When TaNbO5 (space group Pm) (+2% uniaxial strain along [001], other dimensions held) is calculated with PBEsol, the calculated band-gap energy is 1.73 eV.